First-principles data

Calculations on AlBN2 (P-4m2) (applied [100]–[001] shear of +2.4%) with PET-MAD-S 1.6+D3(BJ) (machine-learned potential) yield a lowest ω_opt(Γ) (< 0 if imaginary) of 447.6 cm-1.